Relaxed structures from a DFT study of interstitial O near the interface of Al2O3 on GaN(0001)

They can include metastable forms and reference structures, such as a clean host or a free molecule. Learned potentials proposed many of the starting structures, and made any amorphous part.

A periodic cell (Al52Ga75H4N75O80), relaxed in r2SCAN:
286
Lattice="11.4785 0 0 -0.4415 11.47 0 -0.3313 -0.3754 23.6772" pbc="T T T"
N 7.859 5.497 0.041
N 0.792 10.086 0.036
N 8.738 2.455 0.116
N 2.529 4.01 0.085
N 10.951 4.787 0.126
N 6.535 0.174 0.232
N 0.333 1.689 0.192
N 4.745 6.264 0.162
N 6.958 8.554 0.156
N 3.897 9.364 0.179
N 1.68 7.063 0.256
N 10.039 7.832 0.308
N 9.15 10.887 0.299
Ga 5.153 1.485 0.668
Ga 2.155 2.198 0.701
Ga 7.354 3.738 0.673
Ga 2.541 10.628 0.739
Ga 10.472 3.011 0.77
Ga 4.311 4.473 0.755
Ga 1.22 5.245 0.803
Ga 9.573 6.002 0.808
Ga 6.551 6.749 0.771
Ga 3.479 7.574 0.815
Ga 0.339 8.36 0.838
Ga 5.66 9.828 0.82
Ga 10.966 11.337 0.797
Ga 8.295 0.733 0.855
Ga 8.677 9.082 0.895
N 5.18 1.45 2.661
N 2.108 2.21 2.672
N 10.499 2.979 2.723
N 7.39 3.736 2.674
N 4.304 4.498 2.716
N 1.224 5.27 2.746
N 6.525 6.792 2.732
N 2.537 10.629 2.706
N 10.952 11.381 2.74
N 8.283 0.698 2.781
N 9.608 6.019 2.759
N 3.434 7.568 2.755
N 0.351 8.337 2.773
N 8.718 9.095 2.815
N 5.643 9.86 2.76
Ga 3.426 0.943 3.339
Ga 5.636 3.223 3.333
Ga 6.501 0.191 3.364
Ga 0.35 1.704 3.358
Ga 8.723 2.494 3.367
Ga 2.545 3.984 3.362
Ga 10.939 4.756 3.39
Ga 7.835 5.505 3.362
Ga 4.758 6.28 3.361
Ga 1.67 7.051 3.396
Ga 10.055 7.808 3.393
Ga 6.949 8.573 3.405
Ga 3.864 9.363 3.369
Ga 0.793 10.119 3.403
Ga 9.177 10.89 3.396
N 6.512 0.19 5.315
N 3.416 0.946 5.3
N 0.343 1.703 5.316
N 8.736 2.484 5.323
N 5.637 3.236 5.295
N 2.536 3.995 5.323
N 10.939 4.76 5.345
N 7.842 5.526 5.316
N 4.753 6.298 5.317
N 1.661 7.052 5.345
N 10.058 7.815 5.344
N 6.961 8.593 5.349
N 3.86 9.364 5.323
N 0.78 10.114 5.348
N 9.183 10.888 5.343
Ga 8.288 0.693 5.947
Ga 5.178 1.459 5.94
Ga 4.309 4.51 5.935
Ga 11.387 -0.073 5.99
Ga 2.098 2.214 5.972
Ga 10.505 2.973 5.978
Ga 7.4 3.747 5.953
Ga 1.221 5.272 5.993
Ga 9.604 6.032 5.969
Ga 6.524 6.802 5.957
Ga 3.428 7.576 5.956
Ga 0.34 8.329 5.989
Ga 8.74 9.099 5.973
Ga 5.629 9.875 5.954
Ga 2.54 10.639 5.973
N -0.078 -0.078 7.947
N 8.297 0.686 7.895
N 5.165 1.465 7.886
N 2.09 2.221 7.934
N 10.514 2.966 7.938
N 7.405 3.752 7.905
N 4.306 4.526 7.885
N 9.595 6.033 7.919
N 6.532 6.822 7.904
N 3.424 7.587 7.908
N 0.341 8.325 7.944
N 8.757 9.101 7.924
N 5.628 9.888 7.903
N 2.527 10.645 7.924
N 1.213 5.28 7.965
Ga 6.516 0.219 8.512
Ga 8.732 2.466 8.535
Ga 5.628 3.243 8.506
Ga 4.762 6.314 8.505
Ga 6.973 8.623 8.517
Ga 3.856 9.379 8.538
Ga 3.412 0.952 8.578
Ga 0.346 1.688 8.627
Ga 2.559 3.997 8.555
Ga 10.899 4.764 8.576
Ga 7.834 5.538 8.569
Ga 1.675 7.076 8.585
Ga 10.059 7.799 8.589
Ga 0.782 10.097 8.61
Ga 9.188 10.893 8.566
N 6.508 0.273 10.443
N 5.621 3.256 10.44
N 4.775 6.337 10.44
N 3.388 0.961 10.536
N 8.732 2.472 10.47
N 2.586 4.005 10.523
N 10.868 4.764 10.539
N 7.798 5.545 10.535
N 10.06 7.767 10.543
N 6.977 8.675 10.458
N 3.848 9.403 10.485
N 9.209 10.901 10.511
N 0.345 1.665 10.628
N 1.706 7.07 10.572
N 0.788 10.043 10.572
Ga 1.21 5.262 11.024
Ga 5.634 9.97 11.006
Ga 5.163 1.503 11.124
Ga 10.464 2.954 11.13
Ga 7.383 3.727 11.066
Ga 4.371 4.562 11.064
Ga 6.508 6.886 11.101
Ga 3.496 7.62 11.11
Ga 8.766 9.127 11.09
Ga 8.281 0.688 11.163
Ga 2.111 2.248 11.231
Ga 2.519 10.644 11.196
Ga -0.082 -0.166 11.275
Ga 9.532 6.028 11.28
Ga 0.328 8.261 11.262
H 8.306 0.626 12.696
O 0.996 5.153 12.827
O 5.362 10.188 12.824
O 7.295 3.324 12.881
O 4.808 4.71 12.921
O 6.559 7.419 12.887
O 4.01 7.574 12.919
O 9.032 8.991 12.924
O 4.922 1.695 12.962
O 1.829 2.561 13.086
O 10.366 3.019 13.059
O 8.996 6.114 13.124
O -0.288 10.789 13.075
O 2.533 10.913 13.064
O 0.192 7.933 13.157
Al 8.152 7.671 13.694
Al 5.329 8.632 13.719
Al 5.594 3.195 13.761
Al 0.447 3.703 13.762
Al 8.718 2.891 13.881
Al 4.126 6.069 13.86
Al 4.17 11.177 13.851
Al 10.564 9.282 14.023
Al 0.829 6.497 14.058
Al 1.124 11.206 14.285
Al 2.714 2.471 14.641
O 2.512 6.108 14.596
O 8.642 1.329 14.763
O -0.331 5.175 14.769
Al 9.338 5.718 14.91
O 6.857 8.602 14.905
O 4.271 9.529 14.911
O 4.124 3.496 15.007
O 5.546 0.5 15.107
O 0.388 0.85 15.15
O 9.509 7.607 15.069
O 3.026 0.795 15.202
O 8.955 4.006 15.187
O 0.682 9.729 15.19
O 9.406 10.238 15.214
O 6.64 2.973 15.259
Al 10.124 0.495 15.372
O 1.241 3.243 15.428
O 4.834 6.593 15.418
Al 7.043 1.186 15.657
O 7.51 5.931 15.705
O 0.557 7.259 15.847
Al 7.929 9.621 15.972
Al 6.45 7.285 16.185
Al 7.469 4.207 16.319
Al 2.979 6.497 16.271
Al 4.506 0.865 16.546
Al -0.061 4.874 16.511
Al 4.098 9.242 16.611
O 7.26 11.092 16.603
Al 0.575 1.926 16.672
Al 4.421 3.917 16.731
O 1.127 6.215 16.736
Al 0.982 8.947 16.741
O 2.696 8.188 16.781
O 10.292 1.391 16.876
O 9.912 5.811 16.935
Al 9.618 7.581 16.977
O 7.965 8.245 17.098
O 6.173 1.468 17.273
O 3.818 2.361 17.32
O 5.968 4.486 17.417
O 3.306 5.16 17.412
O 5.341 8.142 17.371
O 10.764 8.858 17.419
O 3.98 10.783 17.484
O -0.055 3.491 17.574
O 8.555 3.835 17.776
Al 7.161 0.376 18.13
O 1.508 1.335 18.076
Al 9.588 2.458 18.069
O 1.539 9.782 18.403
Al 9.104 5.355 18.702
O 8.503 1.201 18.812
Al 3.332 2.327 19.019
O 9.69 7.168 18.996
Al 1.545 -0.079 19.145
Al 5.059 7.704 19.073
Al 10.284 9.307 19.074
Al 5.904 4.648 19.236
O 2.13 3.666 19.341
Al 2.92 5.322 19.321
O 5.913 10.787 19.28
O -0.624 11.007 19.291
Al 0.314 3.452 19.44
O 4.646 6.029 19.414
O 1.632 6.631 19.401
O 8.689 10.109 19.356
Al 4.099 10.651 19.381
O 10.711 4.932 19.519
O 3.732 8.821 19.457
O 3.389 0.592 19.602
O 10.586 2.167 19.551
Al 1.919 8.437 19.619
Al 9.877 0.483 19.702
O 4.82 3.271 19.695
O 7.56 5.197 19.716
Al -0.215 6.659 19.848
O 6.496 8.084 19.947
Al 7.124 9.671 19.872
O 0.087 8.495 20.08
O 1.581 -0.314 21.116
O 0.546 3.612 21.34
O 3.037 5.143 21.282
O 3.972 10.622 21.338
O 9.328 0.614 21.433
O 6.731 2.074 21.357
O 3.394 2.282 21.539
O 5.808 4.778 21.52
O 2.022 8.618 21.458
Al 5.244 2.936 21.567
O 8.962 3.846 21.594
Al 7.611 5.13 21.649
O 10.786 6.325 21.588
O 7.244 9.749 21.643
Al 3.146 0.448 21.669
O 8.021 6.92 21.737
O 4.826 7.641 21.748
O 10.024 9.258 21.766
Al 0.467 9.575 21.758
Al 8.35 2.122 21.903
Al 2.243 3.651 21.876
Al 10.606 4.518 21.915
Al 6.626 8.064 21.896
Al 4.469 5.897 21.973
Al 3.646 8.993 21.994
Al 9.623 7.528 22.162
Al 8.762 10.467 22.16
H -0.021 1.295 22.848
H 6.24 -0.229 22.887
H 1.343 6.718 22.913
N 3.084 0.514 23.648
N 5.255 2.868 23.647

A periodic cell (Al52Ga75H4N75O80, charge -1, net moment 1 μB), relaxed in r2SCAN:
286
Lattice="11.4785 0 0 -0.4415 11.47 0 -0.3313 -0.3754 23.6772" pbc="T T T"
N 7.863 5.491 0.04
N 0.794 10.083 0.028
N 8.74 2.45 0.108
N 2.529 3.998 0.092
N 10.955 4.781 0.106
N 4.751 6.258 0.15
N 6.965 8.548 0.15
N 6.539 0.17 0.228
N 0.337 1.683 0.186
N 1.687 7.059 0.243
N 3.906 9.362 0.173
N 10.047 7.826 0.29
N 9.152 10.88 0.288
Ga 5.156 1.479 0.667
Ga 2.159 2.187 0.701
Ga 7.356 3.732 0.666
Ga 4.316 4.469 0.747
Ga 2.545 10.62 0.73
Ga 8.301 0.728 0.846
Ga 10.476 3.008 0.756
Ga 1.221 5.24 0.79
Ga 9.581 5.997 0.792
Ga 6.554 6.744 0.761
Ga 3.488 7.57 0.799
Ga 0.345 8.355 0.823
Ga 5.668 9.823 0.813
Ga 10.967 11.331 0.787
Ga 8.686 9.074 0.882
N 5.187 1.445 2.661
N 2.115 2.204 2.672
N 10.507 2.976 2.712
N 7.398 3.731 2.671
N 4.311 4.495 2.711
N 1.23 5.268 2.736
N 9.617 6.016 2.746
N 6.532 6.789 2.725
N 3.442 7.566 2.743
N 2.544 10.625 2.701
N 10.958 11.378 2.733
N 8.291 0.695 2.775
N 0.359 8.334 2.761
N 8.727 9.092 2.806
N 5.651 9.858 2.754
Ga 3.435 0.939 3.339
Ga 5.643 3.219 3.329
Ga 6.51 0.188 3.361
Ga 0.357 1.702 3.354
Ga 8.732 2.489 3.362
Ga 2.552 3.982 3.354
Ga 10.947 4.752 3.381
Ga 7.844 5.502 3.352
Ga 4.766 6.278 3.353
Ga 1.679 7.048 3.385
Ga 10.064 7.804 3.382
Ga 6.958 8.571 3.397
Ga 3.872 9.36 3.362
Ga 0.8 10.117 3.395
Ga 9.184 10.887 3.391
N 6.522 0.19 5.311
N 3.428 0.946 5.3
N 0.355 1.704 5.313
N 8.748 2.479 5.318
N 5.647 3.233 5.291
N 2.545 3.994 5.313
N 10.95 4.757 5.334
N 7.855 5.525 5.304
N 4.763 6.299 5.307
N 1.671 7.051 5.334
N 10.07 7.814 5.332
N 6.971 8.595 5.34
N 3.87 9.365 5.315
N 0.791 10.116 5.34
N 9.192 10.89 5.339
Ga 5.19 1.456 5.947
Ga 7.413 3.746 5.945
Ga 4.318 4.509 5.928
Ga 6.536 6.802 5.946
Ga -0.08 -0.072 5.989
Ga 8.294 0.691 5.953
Ga 2.111 2.215 5.975
Ga 10.516 2.973 5.978
Ga 1.232 5.27 5.987
Ga 9.618 6.031 5.961
Ga 3.438 7.577 5.951
Ga 0.352 8.33 5.982
Ga 8.752 9.099 5.965
Ga 5.638 9.877 5.954
Ga 2.552 10.64 5.974
N -0.063 -0.073 7.944
N 8.3 0.685 7.903
N 5.181 1.464 7.893
N 2.106 2.226 7.936
N 10.528 2.969 7.936
N 7.423 3.753 7.891
N 4.316 4.528 7.872
N 9.617 6.033 7.908
N 6.549 6.825 7.887
N 3.435 7.59 7.898
N 0.356 8.33 7.932
N 8.774 9.104 7.912
N 5.637 9.892 7.899
N 2.544 10.649 7.922
N 1.226 5.279 7.954
Ga 6.52 0.213 8.546
Ga 8.745 2.468 8.537
Ga 5.643 3.251 8.499
Ga 4.777 6.317 8.493
Ga 6.987 8.628 8.508
Ga 3.869 9.379 8.546
Ga 3.426 0.956 8.591
Ga 0.362 1.694 8.633
Ga 2.573 4.004 8.565
Ga 10.918 4.766 8.584
Ga 7.853 5.54 8.554
Ga 1.685 7.074 8.579
Ga 10.075 7.8 8.579
Ga 0.8 10.101 8.609
Ga 9.202 10.896 8.563
N 5.645 3.276 10.418
N 4.795 6.343 10.414
N 7.002 8.682 10.435
N 6.501 0.256 10.489
N 3.4 0.967 10.547
N 8.749 2.472 10.472
N 2.6 4.021 10.531
N 10.893 4.767 10.548
N 7.827 5.548 10.508
N 1.708 7.068 10.549
N 10.08 7.769 10.525
N 3.859 9.399 10.489
N 9.228 10.91 10.503
N 0.366 1.678 10.629
N 0.812 10.052 10.566
Ga 10.482 2.96 11.144
Ga 7.402 3.74 11.056
Ga 4.393 4.577 11.074
Ga 1.227 5.275 11.061
Ga 6.532 6.884 11.072
Ga 3.497 7.604 11.102
Ga 8.789 9.13 11.075
Ga 5.647 9.931 11.058
Ga 8.292 0.686 11.163
Ga 5.171 1.536 11.153
Ga 2.544 10.649 11.211
Ga -0.059 -0.153 11.264
Ga 2.134 2.265 11.251
Ga 9.55 6.034 11.277
Ga 0.347 8.268 11.252
H 8.327 0.627 12.696
O 6.625 7.407 12.828
O 4.882 1.912 12.919
O 7.332 3.393 12.878
O 4.797 4.765 12.912
O 1.029 5.204 12.877
O 3.896 7.489 12.897
O 9.101 9.01 12.899
O 5.358 9.977 12.877
O 1.831 2.596 13.096
O 10.383 3.05 13.066
O 9.03 6.123 13.111
O 0.227 7.974 13.139
O -0.235 10.829 13.058
O 2.578 10.908 13.095
Al 5.61 3.297 13.744
Al 8.189 7.708 13.664
Al 0.456 3.741 13.808
Al 5.318 8.358 13.819
Al 8.73 2.903 13.88
Al 4.049 6.039 13.932
Al 4.192 10.86 13.917
Al 10.629 9.322 14.002
Al 0.818 6.548 14.123
Al 1.583 -0.175 14.295
Al 2.745 2.529 14.641
O 8.627 1.329 14.741
O -0.341 5.197 14.819
O 2.495 6.054 14.778
Al 9.297 5.72 14.909
O 6.957 8.634 14.859
O 5.482 0.457 15.021
O 4.124 3.613 15.014
O 5.125 6.855 15.041
O 4.225 9.397 14.968
O 0.34 0.911 15.103
O 9.485 7.588 15.072
O 6.636 2.963 15.236
O 8.975 3.986 15.209
O 0.714 9.836 15.215
O 9.447 10.239 15.186
O 2.952 0.859 15.256
Al 10.104 0.497 15.362
O 1.258 3.249 15.45
Al 6.991 1.158 15.586
O 7.511 5.892 15.707
O 0.588 7.429 15.721
Al 7.975 9.624 15.944
Al 6.519 7.312 16.132
Al 7.462 4.183 16.328
Al 4.457 0.84 16.501
Al 2.381 6.436 16.5
O 7.257 11.087 16.546
Al -0.212 4.856 16.574
Al 0.56 1.913 16.653
Al 4.378 3.966 16.748
Al 0.936 8.96 16.733
Al 4.052 9.125 16.666
O 10.285 1.285 16.911
O 2.625 8.136 16.948
O 9.772 5.799 16.955
Al 9.62 7.581 16.969
O 7.972 8.264 17.097
O 6.128 1.417 17.205
O 3.81 2.376 17.29
O 0.886 5.975 17.265
O 5.949 4.482 17.413
O 3.325 5.231 17.445
O 5.342 8.049 17.353
O 10.736 8.881 17.423
O 3.957 10.739 17.447
O -0.189 3.407 17.558
O 8.517 3.791 17.797
Al 7.147 0.36 18.073
O 1.493 1.361 18.099
Al 9.589 2.428 18.053
O 1.531 9.814 18.432
Al 9.079 5.345 18.703
O 8.47 1.18 18.796
Al 3.29 2.316 18.973
O 9.706 7.167 19.013
Al 5.066 7.668 19.061
Al 10.272 9.284 19.092
Al 1.521 -0.069 19.164
Al 5.896 4.628 19.229
O 5.901 10.779 19.238
O 2.106 3.665 19.318
Al 4.086 10.648 19.344
O -0.64 10.993 19.322
Al 0.291 3.418 19.424
Al 2.923 5.312 19.35
O 8.676 10.098 19.361
O 10.695 4.904 19.528
O 4.657 6.008 19.478
O 1.696 6.642 19.541
O 3.757 8.816 19.451
O 3.388 0.595 19.587
O 10.553 2.143 19.572
Al 1.936 8.45 19.615
Al 9.845 0.462 19.69
O 4.797 3.26 19.686
O 7.545 5.193 19.719
Al -0.179 6.638 19.817
O 6.495 8.077 19.941
Al 7.103 9.672 19.86
O 0.099 8.488 20.079
O 1.575 -0.289 21.127
O 0.545 3.581 21.336
O 3.049 5.096 21.303
O 3.983 10.63 21.326
O 9.304 0.601 21.427
O 6.72 2.061 21.357
O 5.814 4.752 21.534
O 2.034 8.66 21.458
O 3.396 2.269 21.554
Al 5.232 2.925 21.554
O 8.954 3.837 21.592
Al 7.608 5.119 21.646
O 10.799 6.313 21.573
O 7.228 9.747 21.635
Al 3.154 0.444 21.661
O 8.023 6.91 21.733
Al 0.468 9.582 21.741
O 4.83 7.637 21.754
O 10.019 9.251 21.753
Al 8.342 2.113 21.891
Al 2.237 3.624 21.885
Al 10.607 4.508 21.88
Al 4.478 5.886 21.949
Al 6.629 8.056 21.883
Al 3.661 9.002 21.984
Al 9.635 7.515 22.136
Al 8.753 10.456 22.146
H -0.01 1.289 22.841
H 6.242 -0.231 22.883
H 1.346 6.711 22.9
N 3.089 0.506 23.649
N 5.258 2.86 23.651

A periodic cell (Al52Ga75H4N75O80), relaxed in r2SCAN:
286
Lattice="11.4785 0 0 -0.4415 11.47 0 -0.3313 -0.3754 23.6772" pbc="T T T"
N 3.465 0.942 0.045
N 5.637 3.263 0.021
N 8.792 2.469 0.14
N 2.557 4.015 0.083
N 10.995 4.823 0.1
N 7.927 5.527 0.078
N 3.938 9.396 0.14
N 6.575 0.194 0.234
N 0.366 1.729 0.226
N 4.788 6.282 0.209
N 1.721 7.098 0.244
N 10.12 7.872 0.229
N 7.023 8.571 0.154
N 0.827 10.178 0.161
N 9.204 10.909 0.257
Ga 5.211 1.507 0.709
Ga 2.177 2.23 0.745
Ga 7.415 3.767 0.694
Ga 8.34 0.738 0.844
Ga 10.515 3.059 0.772
Ga 4.336 4.495 0.763
Ga 1.258 5.277 0.778
Ga 9.641 6.054 0.784
Ga 6.6 6.772 0.777
Ga 3.521 7.61 0.797
Ga 0.387 8.398 0.832
Ga 5.701 9.836 0.788
Ga 2.613 10.657 0.777
Ga 8.745 9.097 0.853
Ga 10.976 11.399 0.853
N 5.212 1.466 2.693
N 2.128 2.228 2.709
N 10.521 3.006 2.736
N 7.421 3.751 2.695
N 4.325 4.507 2.728
N 1.251 5.29 2.733
N 9.642 6.051 2.747
N 6.554 6.809 2.742
N 3.458 7.591 2.748
N 5.67 9.877 2.747
N 2.574 10.65 2.738
N 8.309 0.71 2.783
N 0.375 8.36 2.772
N 8.752 9.115 2.794
N 10.96 11.412 2.787
Ga 5.661 3.242 3.344
Ga 4.78 6.297 3.346
Ga 6.528 0.199 3.367
Ga 3.454 0.964 3.358
Ga 0.365 1.735 3.381
Ga 8.747 2.504 3.373
Ga 2.564 4.008 3.367
Ga 10.964 4.785 3.379
Ga 7.869 5.527 3.353
Ga 1.694 7.07 3.378
Ga 10.081 7.831 3.385
Ga 6.978 8.593 3.386
Ga 3.897 9.375 3.371
Ga 0.817 10.139 3.399
Ga 9.187 10.902 3.41
N 6.517 0.197 5.331
N 3.427 0.958 5.319
N 0.346 1.716 5.341
N 8.737 2.485 5.346
N 5.644 3.242 5.311
N 2.541 4.005 5.327
N 10.944 4.771 5.338
N 7.851 5.533 5.314
N 4.758 6.304 5.306
N 1.664 7.06 5.33
N 10.06 7.827 5.339
N 6.962 8.605 5.342
N 3.87 9.371 5.327
N 0.784 10.125 5.348
N 9.172 10.899 5.369
Ga 4.313 4.52 5.931
Ga 6.524 6.809 5.94
Ga 3.43 7.577 5.94
Ga 11.389 -0.068 5.982
Ga 8.276 0.701 5.972
Ga 5.185 1.467 5.953
Ga 2.108 2.226 5.978
Ga 10.507 2.992 5.976
Ga 7.401 3.761 5.954
Ga 1.225 5.282 5.981
Ga 9.61 6.041 5.959
Ga 0.345 8.335 5.974
Ga 8.736 9.098 5.964
Ga 5.63 9.881 5.957
Ga 2.547 10.646 5.967
N -0.101 -0.087 7.949
N 5.154 1.464 7.912
N 2.084 2.219 7.941
N 10.499 2.978 7.945
N 7.386 3.757 7.918
N 4.297 4.521 7.878
N 1.201 5.274 7.947
N 9.587 6.028 7.91
N 6.513 6.821 7.89
N 3.404 7.575 7.884
N 0.326 8.319 7.926
N 8.73 9.09 7.92
N 5.601 9.891 7.917
N 2.517 10.645 7.916
N 8.252 0.691 7.968
Ga 8.724 2.502 8.519
Ga 5.603 3.248 8.524
Ga 4.739 6.311 8.499
Ga 6.939 8.614 8.514
Ga 3.822 9.352 8.533
Ga 9.169 10.866 8.521
Ga 6.444 0.199 8.557
Ga 3.399 0.943 8.584
Ga 0.332 1.689 8.598
Ga 2.55 4.006 8.553
Ga 10.901 4.78 8.584
Ga 7.823 5.552 8.558
Ga 1.659 7.064 8.574
Ga 10.046 7.792 8.571
Ga 0.779 10.082 8.586
N 4.731 6.327 10.419
N 6.92 8.658 10.441
N 3.374 0.933 10.542
N 8.72 2.486 10.52
N 5.588 3.251 10.458
N 2.565 4.004 10.507
N 7.784 5.544 10.519
N 1.657 7.045 10.536
N 10.018 7.762 10.512
N 3.785 9.353 10.46
N 0.765 10.026 10.542
N 9.129 10.879 10.518
N 6.416 0.25 10.603
N 0.311 1.643 10.581
N 10.861 4.773 10.553
Ga 8.229 0.692 10.826
Ga 10.503 2.968 11.137
Ga 7.331 3.76 11.058
Ga 4.335 4.576 11.112
Ga 1.203 5.258 11.068
Ga 6.454 6.857 11.086
Ga 3.429 7.57 11.148
Ga 8.695 9.066 11.073
Ga 5.551 9.868 11.098
Ga 2.088 2.236 11.173
Ga 0.291 8.23 11.239
Ga 2.508 10.612 11.184
Ga -0.564 11.284 11.171
Ga 5.058 1.566 11.255
Ga 9.511 6.029 11.299
O 6.474 7.32 12.849
O 5.053 9.807 12.832
O 7.265 3.325 12.872
O 4.812 4.804 12.922
O 1.129 5.121 12.891
O 8.905 8.875 12.881
O -0.491 10.652 12.921
O 4.561 2.138 13.001
O 1.855 2.483 12.988
O 10.452 3.078 13.032
O 3.703 7.383 12.962
O 8.964 6.032 13.132
O 0.101 7.801 13.081
O 2.47 10.916 13.08
Al 8.781 2.956 13.741
Al 8.01 7.588 13.71
Al 5.618 3.364 13.802
Al 0.604 3.631 13.824
Al 5.135 8.31 13.845
H 7.992 0.654 13.921
O 8.853 1.143 13.969
Al 3.956 5.942 14.037
Al 10.398 9.066 13.972
Al 4.137 10.934 14.033
Al 0.913 11.033 13.983
Al 0.829 6.43 14.12
O 6.108 0.347 14.226
Al 3.081 2.378 14.346
O 6.828 8.627 14.846
O 0.435 0.792 14.861
O -0.281 4.983 14.871
Al 9.334 5.663 14.923
O 2.441 5.959 14.937
O 4.194 3.711 15.048
O 9.444 7.585 15.031
O 4.136 9.444 15.047
O 0.509 9.669 14.984
Al 10.188 0.417 15.054
O 8.864 3.941 15.131
O 5.019 6.866 15.077
O 9.29 10.216 15.111
O 3.535 0.824 15.221
O 6.634 2.826 15.297
O 1.536 3.026 15.307
Al 6.435 1.093 15.698
O 7.431 5.906 15.688
O 0.521 7.162 15.698
Al 7.788 9.718 15.9
Al 6.402 7.328 16.151
Al 7.416 4.166 16.303
Al 0.656 1.853 16.393
Al 0.697 8.722 16.396
O 7.545 -0.226 16.476
O 10.245 1.409 16.496
Al -0.212 4.927 16.682
Al 2.068 6.444 16.651
Al 3.873 9.08 16.715
Al 4.232 4.064 16.795
O 9.704 5.759 16.812
Al 3.673 0.856 17.045
Al 9.468 7.56 16.998
O 2.338 8.223 17.028
O 7.851 8.342 17.057
O 5.664 1.219 17.263
O 10.66 8.899 17.299
O -0.034 3.326 17.44
O 5.901 4.464 17.397
O 5.19 8.026 17.399
O 1.698 0.841 17.477
O 3.236 5.357 17.521
O 3.742 10.63 17.523
O 3.624 2.607 17.55
O 8.519 3.743 17.732
O 0.728 5.901 17.767
Al 9.635 2.368 17.855
Al 6.965 0.389 18.094
O 8.473 1.134 18.629
Al 9.037 5.277 18.684
O 9.603 7.045 18.833
Al 10.338 9.332 18.998
Al 1.573 0.038 19.134
Al 5.09 7.637 19.133
O 1.939 9.997 19.136
Al 5.968 4.652 19.196
O 5.821 10.721 19.23
O -0.568 11.022 19.207
Al 3.556 2.51 19.337
O 10.653 2.045 19.355
Al 0.299 3.426 19.391
Al 2.954 5.353 19.413
O 8.726 10.096 19.35
Al 3.758 10.518 19.384
O 3.332 0.77 19.465
O 2.147 3.648 19.465
O 10.611 4.787 19.471
O 4.734 5.955 19.509
Al -0.092 6.516 19.475
Al 9.843 0.437 19.607
O 7.574 5.155 19.735
O 0.084 8.316 19.727
O 3.793 8.648 19.746
O 5.059 3.272 19.821
O 1.814 6.616 19.786
Al 1.89 8.387 19.818
Al 7.107 9.689 19.827
O 6.556 8.066 19.942
O 1.489 -0.036 21.301
O 0.526 3.547 21.326
O 3.841 10.684 21.311
O 9.371 0.627 21.365
O 6.782 1.996 21.449
O 3.161 5.059 21.361
O 10.839 6.287 21.429
O 3.463 2.304 21.499
O 8.987 3.833 21.61
O 1.89 8.729 21.609
O 7.319 9.752 21.609
Al 5.376 2.971 21.683
O 5.909 4.783 21.669
Al 7.679 5.152 21.681
O 8.115 6.937 21.725
O 10.195 9.314 21.699
Al 3.127 0.516 21.791
O 4.901 7.632 21.825
Al 8.411 2.115 21.927
Al 2.239 3.641 21.861
Al 10.635 4.541 21.859
Al 6.701 8.066 21.882
Al 3.644 8.986 21.902
Al 0.519 9.833 21.95
Al 4.554 5.889 22.017
Al 9.771 7.527 22.045
Al 8.843 10.475 22.104
H 6.278 -0.173 22.888
H 0.039 1.318 22.881
H 1.366 6.766 22.899
